tetragonal Ba8As5Se(100) in I-4 (outermost layer a half-occupied layer of As, subsurface 2 Ba) was studied in r2SCAN+rVV10, where its scalar surface stress ½ Tr f (positive if tensile) equals 0.1 N/m. rhombohedral Sr2Rh3Ir(01-12) in R-3m (outermost layer a half-occupied layer of Rh, subsurface Sr) was studied in r²SCAN, where its scalar surface stress ½ Tr f (positive if tensile) equals 1.6 N/m. orthorhombic PtGe(101) (outermost layer Ge, subsurface Ge and 2 Pt) was studied in r²SCAN, where its scalar surface stress ½ Tr f (positive if tensile) equals 3.3 N/m. tetragonal Mg3RhPd2(110) in P4/mmm (outermost layer Mg3RhPd2, subsurface Mg3RhPd2) was studied in r²SCAN, where its scalar surface stress ½ Tr f (positive if tensile) equals 1.2 N/m. Within r²SCAN, trigonal Ag2InGaO4(01-11) in P-3m1 (outermost layer a half-occupied layer of Ga, subsurface O) is found to have a scalar surface stress ½ Tr f (positive if tensile) of -0.2 N/m. cubic Co(100) in Fm-3m (outermost layer Co, subsurface Co) was studied in r²SCAN, where its scalar surface stress ½ Tr f (positive if tensile) equals 2.0 N/m. monoclinic Ca2Cu2Al3(001) in C2/m (outermost layer a half-occupied layer of Al, subsurface Cu) was studied in r²SCAN, where its scalar surface stress ½ Tr f (positive if tensile) equals 0.8 N/m. Within r2SCAN+rVV10, tetragonal La2PS(100) in P4/mmm (outermost layer a half-occupied layer of LaP, subsurface LaS) is found to have a scalar surface stress ½ Tr f (positive if tensile) of 0.7 N/m. orthorhombic SnWO4(010) (outermost layer a half-occupied layer of Sn, subsurface O) was studied in r²SCAN, where its scalar surface stress ½ Tr f (positive if tensile) equals 0.0 N/m. Within r²SCAN, the (11-1) face of clinocervantite (SbO2) (outermost layer O (out of SbO), subsurface Sb (out of SbO) and O) is found to have a scalar surface stress ½ Tr f (positive if tensile) of 0.0 N/m. hexagonal DyNiP(0001) in P6_3/mmc (outermost layer a half-occupied layer of Dy, subsurface P) was studied in r²SCAN, where its scalar surface stress ½ Tr f (positive if tensile) equals 0.0 N/m. tetragonal ZrPtZn5(112) in P4/mmm (outermost layer 2 Zn, subsurface ZrPtZn) was studied in r²SCAN, where its scalar surface stress ½ Tr f (positive if tensile) equals 0.4 N/m. Within r²SCAN, orthorhombic BaIrIn2(010) in Cmcm (outermost layer Ba, subsurface 2 In) is found to have a scalar surface stress ½ Tr f (positive if tensile) of 0.7 N/m. Within r²SCAN, the (001) surface of Zr4GeN2 in Cmcm (ending in half a plane of ZrGe over Zr) is found to have a scalar surface stress ½ Tr f (positive if tensile) of 2.6 N/m. Within r²SCAN, tetragonal FeGa3(111) in P4_2/mnm (outermost layer a half-occupied layer of Ga, subsurface Ga) is found to have a scalar surface stress ½ Tr f (positive if tensile) of 2.0 N/m. The (101) surface of Ba2Sb in I4/mmm (ending in half a plane of Ba over Ba and Sb) was studied in r2SCAN+rVV10, where its scalar surface stress ½ Tr f (positive if tensile) equals 0.8 N/m. monoclinic La2W2Si2C(001) in C2/m (outermost layer LaSi, subsurface W) was studied in r²SCAN, where its scalar surface stress ½ Tr f (positive if tensile) equals 1.7 N/m. monoclinic Nd2AuP2O(40-3) in C2/m (outermost layer P, subsurface O) was studied in r²SCAN, where its scalar surface stress ½ Tr f (positive if tensile) equals 1.1 N/m. orthorhombic LaGaOSe2(110) in Pca2_1 (outermost layer LaSe, subsurface Ga) was studied in r²SCAN, where its scalar surface stress ½ Tr f (positive if tensile) equals -0.6 N/m. Within r²SCAN, orthorhombic BiMoO4(010) in Cmcm (outermost layer a half-occupied layer of O, subsurface MoO) is found to have a scalar surface stress ½ Tr f (positive if tensile) of -2.3 N/m. Within r²SCAN, orthorhombic La3Pd4Zn4(100) in Immm (outermost layer La3Pd4Zn4, subsurface La3Pd4Zn4) is found to have a scalar surface stress ½ Tr f (positive if tensile) of 0.8 N/m. Within r²SCAN, tetragonal CoSn2(101) in I4/mcm (outermost layer Sn, subsurface Co) is found to have a scalar surface stress ½ Tr f (positive if tensile) of 1.6 N/m. Within r²SCAN, rhombohedral Gd5Fe2B6(10-11) in R-3m (outermost layer a half-occupied layer of B, subsurface Gd, Gd, 2 B and Fe) is found to have a scalar surface stress ½ Tr f (positive if tensile) of 1.9 N/m. Within r²SCAN, the (101) surface of Ba3GaO5 in I4/mcm (ending in half a plane of O over Ba) is found to have a scalar surface stress ½ Tr f (positive if tensile) of 0.1 N/m.